{"compound": "TiNbSnN", "space_group": "P-6m2", "method": "DFT-r2SCAN", "mean Bader charge on titanium atoms [e]": 1.48, "mean Bader charge on niobium atoms [e]": 1.12, "mean Bader charge on tin atoms [e]": -0.76, "mean Bader charge on nitrogen atoms [e]": -1.84}
{"compound": "CsCdPdF6", "space_group": "Imma", "method": "DFT-r2SCAN", "mean Bader charge on cesium atoms [e]": 0.95, "mean Bader charge on cadmium atoms [e]": 1.52, "mean Bader charge on palladium atoms [e]": 1.60, "mean Bader charge on fluorine atoms [e]": -0.68}